compound & case & theory & remark & result \\
\hline
gaseous HfI(NMe2)2 & name: bis(dimethylamido)iodohafnium & ωB97M-V//ωB97X-D3(BJ) & - & change in the cation's energy on relaxing from the neutral's geometry -0.18 eV; change in the anion's energy on relaxing from the neutral's geometry -0.10 eV \\
gas-phase dissociative electron attachment e⁻ + Ti(NMe2)3 → Ti(NMe2)2⁻ + NMe2 & - & ωB97M-V//ωB97X-D3(BJ) & not checked against measurements & thermochemical threshold energy at 0 K 3.17 eV \\
otherwise H-covered Si(001)-2×1 & band of the umbrella of GeH3 bonded to Ge (one mode per cell) at the reacting site after the step GeH4(g) → GeH3* + H* (at the two atoms of one dimer (bare Ge and bare Ge)), 2.4 nm² cell & DFT-PBEsol & not checked against measurements; the product may have lower forms & infrared intensity (per cell, field normal to the surface) 93 km/mol \\
gas-phase reaction BH2(OtBu) → BH + tBuOH & - & ωB97M-V//PBE0-D3(BJ) & not checked against measurements; the saddle lies below the separated products & activation enthalpy at 298 K (one step) 445.6 kJ/mol; Gibbs energy of activation at 298 K and 1 bar (one step) 441 kJ/mol; Gibbs energy of activation at 500 K and 1 bar (one step) 438 kJ/mol; Gibbs energy of activation at 700 K and 1 bar (one step) 435 kJ/mol \\